DFT results

Within optB88-vdW//r²SCAN+rVV10, the reaction phenol → OPh* + H* (by O-H scission) on clean Mo(110) (1.12 nm² surface unit cell) (remark: not checked against measurements) is found to have a reaction energy to the adsorbed products relative to the separated reactants (annealed surface) of -3.63 eV.
Within RPBE//rev-vdW-DF2, the surface reaction cyclo[CCCCHCH](a) → CCHCHCC(a) on the Ru(10-15) facet (remark: not checked against measurements) is found to have a reaction energy for separately adsorbed reactants and products of -1.08 eV.
Within RPBE//rev-vdW-DF2, HCHO* → CH2* + O* on W(110) (remark: not checked against measurements) is found to have a reaction energy for separately adsorbed reactants and products of -1.63 eV.
Within r²SCAN+rVV10, the reaction RuCpEt(CO)2 → Ru(C5H5)Et(CO)* + CO* (RuCpEt(CO)2 = dicarbonyl(cyclopentadienyl)(ethyl)ruthenium) on bare Cu(111) (0.88 nm² cell) (remark: not checked against measurements) is found to have an energy of the adsorbed products relative to the separated reactants of -1.13 eV.
The reaction O-H* + HfCp(NMe2)3 → O-Hf(C5H5)(NMe2)2* + HNMe2 (HfCp(NMe2)3 = (cyclopentadienyl)tris(dimethylamido)hafnium) at a full inhibitor layer of butyl(dimethylamino)dimethylsilane (bound by SiMe2(nBu)(NMe2) + H* → SiC6H15* + C2H7N; 2.1 per nm²) on amorphous SiO2 film surface with an areal OH density of 4.1/nm² (1.45 nm² surface unit cell) was studied in r²SCAN+rVV10 (remark: not checked against measurements; one patch of a glass that a learned potential made; the separated products may be too high; the slab has a lower form), where its E(separated products) − E(separated reactants) equals -0.67 eV.
Within rev-vdW-DF2, Rh(CH2CHCH2)2* → Rh(CH2CHCH2)* + CH2CHCH2* on Al/Rh-terminated RhAl(110) (remark: this method puts whole depositions too far uphill) is found to have a reaction energy for separately adsorbed reactants and products of 0.09 eV.
the H2(a) → 2 H(a) step on an Al3Ti(110) slab with Al termination was studied in rev-vdW-DF2 (remark: not checked against measurements), where its reaction energy for separately adsorbed reactants and products equals -0.25 eV.
Within r²SCAN+rVV10, the etch step NF3(g) → F (on 1 Si) + NF2 (near the surface, with no covalent bond to it) (NF3 breaking its N-F bond) on pristine CoSi2(111) with its top three atomic layers stacked Si/Co/Si (surface unit cell of 1.10 nm²) (remark: not checked against measurements; the path was followed in a higher electronic state) is found to have a reaction energy relative to the separated reactants of -2.50 eV.